DFT results

[PBEsol on HSE06 geometries] Si, silicon self-interstitial, charge -1, spin 1/2, about C2v symmetry, nucleus: Si with 4 Si at 2.36 Å, 5.37 Å from the atom with the most spin, mean of 4 alike (remark: probably depends on the cell's size; sensitive to the k-mesh): local spin population from Voronoi analysis = 0.003 electrons
[r2SCAN on HSE06 geometries] 4H-SiC in P63mc, Mn on Si's site, 4H polytype, charge 0, spin 3/2, on the hexagonal site of Si, about C3v symmetry, nucleus: C with 4 Si at 1.87 to 1.89 Å, 4.76 Å from the atom with the most spin, mean of 3 alike (remark: may be spin-contaminated): local spin population from Voronoi analysis = 0.006 electrons
[PBEsol on HSE06 geometries] monoclinic HfO2 in P2_1/c, complex of nitrogen substituting for oxygen and a hydrogen interstitial defect, charge +1, spin 1/2, on the O site with 3 Hf at a mean 2.08 Å, about C1 symmetry, nucleus: Hf with 6 O at 2.05 to 2.24 Å and 1 N at 2.17 Å, 2.17 Å from the atom with the most spin (remark: this charge is never the stable one): local spin population from Voronoi analysis = -0.008 electrons